We ran LC-ωPBE-D3(BJ)/SMD//B3LYP-D4 on the process H2O + Si(OH)3(CH2CH2SiH3) → SiH3(CH2CH3) + Si(OH)4 in the aqueous phase (1 M undissociated species in pure water, implicit solvent only) (remark: checked against only a few measurements) and found that its Gibbs free energy change for the reaction at 25 °C is -102.7 kJ mol⁻¹.
We ran HSE06 on r2SCAN+rVV10 geometries on polar orthorhombic (Pca21) HfO2 ((111) film at +1% biaxial strain, uniform polarization reversal with the polar and spacer layers swapping roles) (remark: not checked against measurements; may be too low, as this method's own top may lie elsewhere) and found that its ferroelectric switching barrier is 43.3 meV per formula unit.
We ran transition-state theory on r2SCAN+rVV10 (no better than guessing on published processes) on the initial uptake of RuO4 after the inhibitor butylamine (100 Pa; a layer with a one-molecule gap in each cell wherever it stays) on adsorbate-free TiN(100) versus a-Si3N4 with coverages of 4.3 NH2 nm⁻² and 4.3 NH nm⁻² (at 10 Pa precursor) (remark: this method missed its lab check on sticking probabilities; first steps on ideal surfaces, not a film's selectivity; one patch of a glass that a learned potential made; the limits are for a further step that takes 1 s or no time; the slab has a lower form; this approach missed its lab check on selectivity; uptake on Si3N4 is rough; uptake on TiN(100) is rough) and found that its lower limit of log10(uptake rate on TiN(100) / uptake rate on Si3N4) at 150 °C is 7.5, its lower limit of log10(uptake rate on TiN(100) / uptake rate on Si3N4) at 350 °C is 6.4, its upper limit of log10 of the uptake rate on TiN(100) over that on Si3N4 at 150 °C is 10.4 and its upper limit of log10 of the uptake rate on TiN(100) over that on Si3N4 at 350 °C is 8.4.
When the etch step *ZrF5 + *O + HF(g) + H2O(g) → *ZrF5-F + *O-H + H2O(g) (HF splitting its H-F bond over ZrF5 and O, with H2O as the proton's relay) on surface-fluorinated monoclinic ZrO2(-111) (F coverage: 18.0 atoms/nm²) (1.33 nm² supercell) is calculated with rev-vdW-DF2//r2SCAN+rVV10 (remark: not checked against measurements; a barrierless path may exist; a higher saddle may lie on the way; other bonds change too; the product is barely a minimum; the product isn't quite the equation's; the saddle covers only a later part of the step; the saddle covers only part of the step; the saddle may be that of another motion; the surface is metastable, as it has a lower form), the transition-state energy relative to the adsorbed products is -0.03 eV.
We ran r2SCAN on r2SCAN+rVV10 geometries on a Hf atom (in C9H24HfN3; bonded to 3 N, and to O of the surface) of the adsorbed product of the step O-H* + Hf(NEtMe)4 → O-Hf(NEtMe)3* + HNEtMe on a-SiO2 (4.1 OH/nm²) (surface concentration Γ = 0.69 nm⁻²) (remark: one small patch, and a learned potential made the glass; the surface is metastable, as it has a lower form; the product may have lower forms) and found that its ground-state partial charge on Hf from Bader analysis is 2.38 e, its final-state Bader charge of Hf, including the core-hole charge is 2.41 e and its increase in the adsorbate's Bader electron population with the core hole (an overestimate of the charge transfer) is 0.19.
When a single Ta adatom on bare tetragonal W2N(001), of the β-Mo2N type is calculated with rev-vdW-DF2 (remark: the surface is metastable, as it has a lower form), the nearest-neighbor N distance at the saddle point of the minimum-barrier hop is 2.42 angstrom, the height h at the TS of the most favorable hop, above the top atom of the clean surface is 1.62 angstrom, the QTAIM (Bader) charge at the saddle point of the lowest-barrier hop is 0.41 e and the unsigned Hirshfeld spin moment of the adatom in the transition state for the easiest hop is 0.00 μ_B.
We ran LAK on r2SCAN geometries on an In atom (bonded to 5 O at 2.11 to 2.25 Å) in amorphous indium gallium zinc oxide with an atomic ratio of In:Ga:Zn = 2:2:1 (no defects, quench #6) (remark: such values missed their lab check, which had only other elements; a learned potential made the glass) and found that its ¹¹⁵In nuclear quadrupole coupling constant (C_Q) is -166 MHz.
We ran hybrid DFT (HSE06) on titanium silicon carbide (Ti3SiC2) (No. 194) (cell and coordinates from the r²SCAN meta-GGA) and found that its ballistic conductance per unit area across the (0001) plane is 0.481 ×10¹⁵ S/m², its ballistic conductance per unit area across the (10-10) plane is 0.472 ×10¹⁵ S/m², its ballistic conductance per unit area across the (11-20) plane is 0.474 ×10¹⁵ S/m² and its ballistic conductance per unit area across the (10-11) plane is 0.482 ×10¹⁵ S/m².
We ran ωB97X-D3(BJ) on gaseous MoO2Cl2(NMe3)⁺ (doublet, in loosely held pieces, cation of: dichlorodioxo(trimethylamine)molybdenum) and found that its E_ZPE is 3.543 eV.
We ran scalar-relativistic ωB97M-V on an isolated N⁰–O⁰ atom pair (different orbitals for different spins, lowest state found) (remark: unlike r2SCAN's) and found that its number of excess majority-spin electrons at a distance of 0.15 Å is 1 and its number of excess majority-spin electrons at a distance of 0.3 Å is 1.
When the Y_Hf defect at the head-to-tail 90° (011) domain wall in Pca21 Hf0.5Zr0.5O2 (a twin that exchanges b and c, by the operation (a,c,b), cations ordered in planes that alternate along a, charge -1, defect at (0, 0, 0) of the non-polar parent's cell, one defect per 75 Å² of wall, wall moving with oxygen staying in its cation tetrahedron) is calculated with LDA on r2SCAN+rVV10 geometries (remark: not checked against measurements; the periodic cell distorts the wall's potential step; uncorrected for its images' field, which can attract the wall), the energy barrier for the DW to step through the point defect, easy direction of motion is 0.003 eV, the Ea for the wall step through the defect, harder direction is 0.196 eV, the Ea for domain-wall motion past the defect (overall, easy direction) is 0.284 eV and the Ea for domain-wall motion past the defect (overall, hard direction) is 0.357 eV.
We ran ωB97M-V//ωB97X-D3(BJ) on the gas-phase dissociative ionization e⁻ + AlMe2(CH2tBu) → AlMe2⁺ + CH2tBu + 2 e⁻ (remark: not checked against measurements) and found that its thermochemical reaction threshold ΔE(0 K) is 9.49 eV.
When an inhibitor layer of hexanethiol (bound by HexSH → C6H13S* + ½ H2) on bare W(110) surface (lateral cell area 1.48 nm², 0.7 molecules per square nanometre) is calculated with r2SCAN+rVV10, the mean S-W bond length to the surface is 2.42 angstrom, the mean charge of a molecule's largest adsorbed fragment from Bader analysis is -0.63 e and the change in cell dipole moment relative to the uninhibited surface, positive with the positive end outward is 0.72 e Å.
When H2O adsorbed on a full inhibitor layer of ethanol (bound by EtOH → C2H5O* + ½ H2; 5.9 per nm²) on bare Mo(110) surface (surface cell area 1.54 nm²) is calculated with rev-vdW-DF2//r2SCAN+rVV10 (remark: r2SCAN+rVV10 missed its lab check on layers' densities and losses; includes a rearrangement of the surface; the reference surface relaxed to a lower form), the energy change on adsorption of the intact molecule (negative if bound) is -0.47 eV.
We ran PBE0-D3(BJ)/SMD//B3LYP-D4 with 12 explicit outer waters on the reaction of [Zn(H2O)6]²⁺ with C5H7O2⁻ in water to give [Zn(C5H7O2)(H2O)4]⁺ and 2 H2O (ligand, in any protonation state: acetylacetonate) (remark: the same calculation in ωB97M-V/SMD missed its lab check; the method's mean absolute error on like measurements is 2.2 log units) and found that its binding constant expressed as log10 K at 25 °C is 9.7.
When *PH2 → *PH + *H on Mo3Si(110) (Si-terminated) is calculated with RPBE//rev-vdW-DF2, the forward activation barrier from the adsorbed reactant is 0.34 eV.